DFT results

r²SCAN predicts that Rb2K5ZnSn (P-6m2) has a volumetric mass density of 1.59 g/cm³, a signed distance to the hull of all other phases (positive above) of 47 meV/atom, a cohesive energy Ec of 1.23 eV per atom and a total DOS at the Fermi energy of 0.60 per eV per atom.